Simulation summary

When an O atom (bonded to 1 In and 2 Ga; 1.71 Å from the defect) at interstitial H (charge -1; as a hydroxyl; nearest metals Zn at 2.5 Å, Ga at 2.6 Å, Ga at 2.6 Å, Zn at 2.7 Å and In at 3.0 Å) in amorphous-phase InGaZnO4 is calculated with r²SCAN (remark: such values missed their lab check; a learned potential made the glass; it may ionize in a larger cell; metals trap two of the electrons, and in HSE06 such forms are almost never as stable as charge +1; includes a lasting rearrangement of the glass), the ¹⁷O quadrupole coupling constant (C_Q) is -4.83 MHz and the EFG asymmetry parameter η is 0.59. When a surface O atom (bonded to 2 Si, and to Al of the adsorbate; 1.0 Å below the adsorbate-free surface's top heavy atom) beside reacted AlHMe2 (split into C2H6Al (on O) and H (on Si)) on amorphous SiO2 surface at a coverage of 4.1 OH per nm² (coverage 0.69 per nm²) is calculated with r2SCAN on r2SCAN+rVV10 geometries (remark: one small patch, and a learned potential made the glass; the surface is metastable, as it has a lower form; other products may be lower), the ground-state Bader charge of O is -1.66 e and the final-state Bader charge of O, including the core-hole charge is -0.95 e. When Al(CH3)3_ads on ruthenium (10-15) is calculated with rev-vdW-DF2 (remark: this method missed its lab check; some starts fell apart, so it may be short-lived), the binding energy to the surface (negative if bound) is -2.69 eV and the formation energy (reference species: Al(s), CH4(g), H2(g)) is -0.68 eV. We ran r²SCAN on substitutional C paired with a H interstitial in diamond cubic Si (Fd-3m, cubic) (charge +1, C3v symmetry, local vibrational mode: the 4th highest of 4) and found that its kinetic energy distribution (KED) fraction for the C atom in the defect is 0.46, its mode KE fraction on one Si at 1.99 Å from defect C (max. of 3 values) is 0.12, its fraction of the mode's kinetic energy on a Si atom 1.99 Å from the defect's C atom (2nd largest fraction among 3 such atoms) is 0.11, its 3rd highest kinetic energy distribution (KED) fraction among the 3 silicon atoms 1.99 Å from the defect's carbon is 0.11, its kinetic energy distribution (KED) fraction for the H atom in the defect is 0.04 and its angular deviation from ⟨111⟩ of the motion of the carbon atom in the defect is 1 deg. When the reaction Ru(cymene)(chd) → Ru(cymene)* + chd (Ru(cymene)(chd) = (1,3-cyclohexadiene)(p-cymene)ruthenium) on a-HfO2 with a surface OH coverage of 6.7 per nm² (1.19 nm² cell, gas at 10 Pa) is calculated with transition-state theory on optB88-vdW//r2SCAN+rVV10 (remark: r2SCAN+rVV10 missed its lab check on sticking probabilities; a lower path may exist; crowded by its periodic images; one patch of a glass that a learned potential made; with estimated vibrations), the log10(r_net / s⁻¹) per site at 150 °C, competing reactions neglected is -25.2, the log10(r_net / s⁻¹) per site at 250 °C, competing reactions neglected is -18.4, the log10(r_net / s⁻¹) per site at 350 °C, competing reactions neglected is -15.6 and the log10(r_net / s⁻¹) per site at 450 °C, competing reactions neglected is -13.8.